Calculated properties

crystal  space group  system  functional  result  experiment
AlSb  F-43m  +0.75% shear strain between [110] and [001]  DFT (r2SCAN)  calculated E_g^dir 1.999 eV  unstrained AlSb (zincblende, F-43m): smallest direct gap = 2.22 eV (298 K, electroreflectance)
Ge₅SSe₂Te₂  R3m, #160  -  DFT-PBEsol  E_f -0.18 eV atom⁻¹  -
Ta₂V₃Ni intermetallic  R3̄m, #166  -  MACE-MPA-0 (machine-learned potential)  lowest zone-center optical phonon frequency (negative if imaginary) 82.80 cm^-1  -
Zr₄Si₃Ge  Pm, #6  -  PET-MAD-S 1.6 (machine-learned potential)  V/N 18.0 Å³ per atom  -